Simulation summary

alpha-SnO / DFT-HSE06 / density of states within about 0.4 eV of the Fermi level: 0.021 states/eV per atom
cubic CaAgRhH6 (F-43m), Na substituting for Ca (Na_Ca), 1 in 8 / r²SCAN0 (remark: doubtful) / net spin moment of the cell: 0.250 μB / largest spin moment on one atom: 0.014 μB